## BaCo<sub>2</sub>Mn<sub>2</sub>O<sub>8</sub> in C2/m, #12
PBE+U results
unit-cell parameter a: 13.24 Å
lattice parameter b: 2.987 Å
cell length c: 9.383 Å
conventional unit-cell parameter β: 132.3 deg